r²SCAN+rVV10//rev-vdW-DF2 predicts that NbCl₅* on Si-terminated NbSi₂(101̄2) precovered by CH₃* at 6.5 nm⁻² (periodic surface cell of 1.53 square nanometres) (remark: the same calculation in rev-vdW-DF2 missed its lab check on clean surfaces; the surface itself rearranges; includes a transfer of charge that depends on the cell, and is probably overstated; it may split as it lands; may include a further rebuilding of the surface; the clean surface was searched harder than the layer; it binds differently on the clean surface) has a change in adsorption energy from the clean surface (positive if weaker) of 1.55 eV.

LAK ΔSCF on r²SCAN geometries gives an In atom (neighbours O at 2.03, 2.04, 2.11, 2.16 and 2.19 Å; nearest metal In at 3.13 Å) in amorphous In-Ga-O with In:Ga = 2:1 (pristine, quenched model 4) (remark: not checked against measurements; a learned potential made the glass) a core-level In 3d binding-energy shift (relative to its element's mean in the defect-free film) of -0.44 eV.

HSE06 on r²SCAN geometries predicts that a Ga atom (bonded to 4 O; 3.77 Å from the defect) at an O vacancy (charge +2; the missing O was bonded to 1 Ga and 3 Zn; nearest metals Ga at 2.0 Å, Zn at 2.1 Å, Zn at 2.7 Å, Zn at 2.8 Å and Ga at 3.4 Å) in a-InGaZnO (In:Ga:Zn = 1:3:6) (remark: such values missed their lab check; a learned potential made the glass; the sign means little, as η is near 1) has a quadrupole coupling C_Q of ⁷¹Ga of -13.4 MHz.

RPBE at r²SCAN's lattice predicts that the hydrogen-vacancy pair (Hᵢ–Va(Ge)) in rutile GeO₂ (charge state -3, Cs symmetry) has a bond length H-O (at the defect) of 0.994 Å and a distance H···O (to the nearest acceptor that the defect's H faces) of 1.988 Å.

r²SCAN on HSE06 geometries gives the calcium-calcium pair (Ca(Y)–Ca(Y)) in C-type O₃Y₂ (charge -1, spin 1/2, on the Y site with 6 O at a mean 2.28 Å and the Y site with 6 O at a mean 2.28 Å, about C1 symmetry, nucleus: O with 4 Y at 2.25 to 2.37 Å, 2.89 Å from the atom with the most spin) (remark: this charge is never the stable one) a quadrupole coupling eQVzz/h of ¹⁷O of 1.34 MHz and a net spin on the atom (in its Voronoi cell) of 0.081 electrons.

PBEsol on HSE06 geometries predicts that vanadium incorporated on the silicon sublattice paired with magnesium incorporated on the silicon sublattice in 4H-CSi (4H polytype, charge +1, spin 1, on the hexagonal site of Si and the quasi-cubic site of Si, about Cs symmetry, nucleus: Si with 4 C at 1.85 to 1.88 Å, 1.85 Å from the atom with the most spin, mean of 2 alike) (remark: the isotropic part lacks core polarization) has an isotropic ²⁹Si hyperfine coupling a of 7.70 MHz and an axial ²⁹Si hyperfine coupling b (A∥ = a + 2b) of -0.41 MHz.

optB88-vdW//rev-vdW-DF2 predicts that the reaction Ru(dmpd)2* → Ru(CH3C(CH2)CHC(CH2)CH2)(dmpd)* + H* on Ru(10-15) precovered with 11.8 H per nm² (1.69 nm² cell, dmpd: 2,4-dimethylpentadienyl) (remark: the same calculation in rev-vdW-DF2 missed its lab check on clean surfaces' barriers) has an energy of the transition state relative to the gas-phase reactant of -1.19 eV.

r²SCAN on HSE06 geometries gives the tungsten-lanthanum pair (W(Hf)–La(Zr)) in HfO₄Zr [Pc] (polar orthorhombic phase, Hf and Zr in alternate (001) planes, charge 0, spin 1/2, about C1 symmetry, nucleus: Zr with 7 O at 2.03 to 2.26 Å, 3.48 Å from the atom with the most spin) (remark: hardly checked against measurements for such a metal; the isotropic part is numerically unsure by about 3 MHz; the isotropic part lacks core polarization; in a test radical the isotropic part was over 25% off the all-electron value) an isotropic ⁹¹Zr hyperfine coupling a of -8.44 MHz.

r²SCAN+rVV10 predicts that the reaction Si-H + H2S → Si-SH + H2 of one molecule with one Si-H bond in Si₄₀C₄₄H₆₀ model of a-SiC:H at 42 at% H (at one 1.49 Å bond picked for a low transition state, with the attacked Si bonded to 1 H and 3 C, and the leaving H to 1 Si, in the product) (remark: the glass is a bond-switching model) has a Bader charge of the attacked Si of 2.73 e and a Bader charge of the molecule's S of -0.69 e.

r²SCAN+rVV10 on rev-vdW-DF2 geometries gives an ordered monolayer of the thiol C2H6S (R-SH → RS* + H*, R = ethyl, H* on a surface anion) on bare AlN(10-10) (remark: this kind of calculation missed its lab check) a packing density with the lowest energy per molecule (out of 2.59, 3.24 and 4.32) of 3.24 molecules/nm².

r²SCAN gives the beryllium-iron pair (Beᵢ–Fe(Ga)) in alpha-GaN (charge +1, Cs symmetry, local vibrational mode: the 5th highest of 7, in a phonon gap) a share of the mode's kinetic energy (on a Ga 2.61 Å from the defect's Be) of 0.02 and an angle of the motion from the c axis (for the defect's Be) of 5 degrees.

DD-RSH-CAM predicts that Sn on S's site in 1T-HfS2 [P-3m1] (remark: a charge may not be stable) has a transition level below conduction band (0/-1) of 0.19 eV.

r²SCAN gives Cl trapped at a vacancy of Ru in RuTi [Pm-3m] (Cl next to 4 Ti and 1 Ru) a vibrational energy ħω of Cl in the fixed host (lowest of three modes) of 29 meV, a vibrational energy ħω of Cl in the fixed host (middle of three modes) of 35 meV and a vibrational energy ħω of Cl in the fixed host (highest of three modes) of 35 meV.

HSE06 predicts that an O vacancy with added H and NH2 near the interface of SiO2 on Si(001) (model 2) (in the silicon, 0.8 Å away from interface 1) (remark: one site in one model; shallow levels aren't counted; a lower structure may be missing) has a stable charge with the Fermi level at the VBM of Si of 2 e and a stable charge with the Fermi level at the CBM of Si of 0.00 e.

rev-vdW-DF2 gives the reaction CH3C(CH)(O)O* → CH3C(C)(O)O* + H* on Ir(100) (remark: not checked against measurements) a reaction energy (each species adsorbed separately) of 0.09 eV.

HSE06 + one-dimensional multiphonon theory predicts that Y on Al's site next to a vacancy of O in α-Al2O3 [R-3c] (net spin 1 μB at charge +3 and 0 μB at charge +2) (remark: the repulsion is overstated; such values missed their lab check badly, and real capture can be far faster) has a direct multiphonon capture cross-section at 300 K (hole capture at charge +2) of 6.4e-24 cm², a direct multiphonon capture cross-section at 450 K (hole capture at charge +2) of 1.7e-22 cm², a direct multiphonon capture coefficient at 300 K (hole capture at charge +2) of 5.1e-17 cm³/s and an activation energy of the capture cross-section near 300 K (hole capture at charge +2) of 0.22 eV.

rev-vdW-DF2 gives Al(CH₃) on Al/Co-terminated CoAl(110) with 14.3 preadsorbed Al atoms/nm² (periodic surface cell of 0.91 square nanometres) (remark: this method missed its lab check on clean surfaces) a formation energy (against Al(s), CH4(g) and H2(g)) of -0.13 eV and a change in adsorption energy from the clean surface (positive if weaker) of 0.80 eV.

r²SCAN+rVV10//rev-vdW-DF2 predicts that solid Fe(C5H4Cl)(C5H5) (C5H4Cl has SMILES Clc1cc[cH-]c1) (molecular crystal, space group P21/c, 8 formula units per primitive cell, an ordered model of a disordered crystal) (remark: the same calculation in rev-vdW-DF2 missed its lab check on differences between like compounds) has a static sublimation energy (no vibrations) of 89.4 kJ/mol and a sublimation enthalpy at 298 K (estimated as the static energy minus 2RT) of 84.4 kJ/mol.

r²SCAN+rVV10 on rev-vdW-DF2 geometries gives an ordered monolayer of C6H6O (R-OH → RO* + H*, R = phenyl, H* on a surface anion) on bare anatase TiO2(101) (remark: this kind of calculation missed its lab check) a packing density with the lowest energy per molecule (out of 2.58, 3.45 and 5.17) of 3.45 molecules/nm².

r²SCAN predicts that an O atom (neighbours Ga at 1.91 Å (which has 4 O), Zn at 1.96 Å (4 O), Zn at 2.11 Å (4 O), In at 2.20 Å (5 O); 2.18 Å from the defect) at an O vacancy (charge +2; the missing O was bonded to 3 Ga and 1 Zn; nearest metals Ga at 2.1 Å, Ga at 2.3 Å, Ga at 2.3 Å, Zn at 2.4 Å and Ga at 3.0 Å) in a-InGaZnO (In:Ga:Zn = 1:3:2) (remark: such values missed their lab check; a learned potential made the glass) has a quadrupole coupling C_Q of ¹⁷O of -2.40 MHz and a field-gradient asymmetry η of 0.81.

RPBE gives Co substituting for Al at the Σ3 (112)[11̄0] symmetric tilt grain boundary in RhAl with the CsCl structure (area per solute atom of 0.87 nm²) (remark: not checked against measurements) a segregation energy from a substitutional site in bulk RhAl (negative if bound) (most stable site) of -0.17 eV.

r²SCAN gives a P vacancy decorated with F near the Al₂O₃ on In-terminated InP(001) interface (2.0 Å below interface 1 on the InP side, top Al₂O₃/cation-terminated InP(001) interface) (remark: one site in one model; one charge is only metastable; includes a wider rearrangement of the stack; its depth differs with its charge; the same calculation in HSE06 missed its lab check) a transition level above valence band of InP (+1/0) of -0.18 eV, a transition level above valence band of InP (0/-1) of 1.56 eV and a transition level above valence band of InP (0/-2) of 1.52 eV.

DD-PBE0 on r²SCAN geometries predicts that lanthanum interstitial in amorphous GeO₂ (q = +1, E_F = E_g/2 above the VBM, average of the lowest-energy sites of all cells) (remark: not checked against measurements; a learned potential made the glass) has a solution energy (against a free La atom) of -10.56 eV.

G0W0@ωB97X-D3(BJ)//ωB97X-D3(BJ) gives gaseous MnEt(CO)4 (name: tetracarbonyl(ethyl)manganese) (remark: not checked against measurements) a binding energy of occupied level 13 (counted from the highest, with levels of like energy grouped) of 16.1 eV, a binding energy of occupied level 14 (counted from the highest, with levels of like energy grouped) of 16.2 eV, a binding energy of occupied level 15 (counted from the highest, with levels of like energy grouped) of 16.5 eV, a binding energy of occupied level 16 (counted from the highest, with levels of like energy grouped) of 16.8 eV, a binding energy of occupied level 17 (counted from the highest, with levels of like energy grouped) of 18.6 eV and a binding energy of occupied level 18 (counted from the highest, with levels of like energy grouped) of 19.1 eV.

RPBE//r²SCAN+rVV10 gives the ligand transfer F* + SiCl2(CH3)2 → Cl* + SiFCl(CH3)2, which hands Cl to a top Ga atom (originally bonded to 3 F and 2 O) on fluorinated β-Ga₂O₃(010) with 11.6 F/nm² (in-plane supercell area: 1.37 nm2) (remark: r2SCAN+rVV10 missed its lab check on barriers; the surface is metastable, as it has a lower form) an activation barrier (from the adsorbed state) of 0.46 eV, a transition-state energy (relative to the separated reactants) of 0.73 eV and a reverse barrier (from the adsorbed products) of 0.70 eV.

DD-r²SCAN predicts that the sulfur-lutetium pair (S(O)–Lu(Hf)) in monoclinic HfO₂ [P2₁/c] (lowest formation energy configuration for each q) (remark: not checked against measurements) has a relaxation volume (charge -1, Fermi level at the valence band top) of 7.7 Å³, a relaxation volume (charge -1, Fermi level at the conduction band bottom) of 6.5 Å³, a slope of the formation energy with tensile biaxial strain in the (001) plane (charge -1, Fermi level at the valence band top) of -408 meV/% and a slope of the formation energy with tensile strain under uniaxial stress along [100] (charge -1, Fermi level at the valence band top) of -72 meV/%.

CCSD(T)//ωB97X-D3(BJ) gives gaseous Ru(NMe2)2 (name: bis(dimethylamido)ruthenium) (remark: not checked against measurements) a vertical ionization energy of 6.44 eV, an adiabatic ionization energy of 6.24 eV and a vertical electron affinity of 0.71 eV.

LDA on rescaled PBEsol geometries gives the (0 1 -1 11) surface of Ti [P6₃/mmc] (off-cut from (0001), not reconstructed) (remark: not checked against measurements) a work function of 4.31 eV.

HSE06 predicts that interstitial nickel (Niᵢ) in c-BN (at the global minimum of its migration energy profile) (remark: a rival form or path lies close; not checked against measurements) has an isotropic principal value of the elastic dipole (positive if it expands the crystal) (charge +2, Fermi level at the valence band top) of 35.4 eV.

r²SCAN predicts that Ga-site-doped GaAs (F-43m) with 6.9×10²⁰ Ti atoms per cm³ (3.12% of that sublattice) (periodic doping, neutral charge state, lattice vectors held at pristine r2SCAN values, -42m symmetry at the dopant) (remark: not checked against measurements; another form is close in energy, and other methods may prefer it) has a mean nearest-neighbor distance of Ti of 2.505 Å, a displacement of Ti from the lattice site of 0.00 Å, a magnetic moment per dopant of 1 μB, a mean nearest-neighbor distance of the replaced atom in the undoped host of 2.454 Å and a calculated change in the band gap from the dopants' lattice strain alone of -0.034 eV.

LAK on r²SCAN geometries predicts that a Zn atom (bonded to 4 O; to 5 O without the defect; 3.68 Å from the defect) at an O vacancy (charge 0; the missing O was bonded to 4 Zn; nearest metals Zn at 1.6 Å, Zn at 1.6 Å, Zn at 1.7 Å, Zn at 2.1 Å and Ga at 3.5 Å) in a-InGaZnO (In:Ga:Zn = 5:1:6) (remark: such values missed their lab check; a learned potential made the glass) has a quadrupole coupling C_Q of ⁶⁷Zn of -17.7 MHz.

PBE0-D3(BJ)//ωB97X-D3(BJ) predicts that the gas-phase ligand exchange RhHF5 + SiH4 → RhH2F4 + SiH3F (remark: not checked against measurements; a species has a lower, rearranged form; a species is a high-lying quartet, not what would really form) has a reaction enthalpy at 298 K of -181.7 kJ/mol.